1. Pd5Gd3 in Cmcm, no. 63: PBEsol density 10.74 g/cc, decomposition energy ΔEd (compound minus competing phases) -10 meV atom⁻¹, DOS at EF 0.40 per eV per atom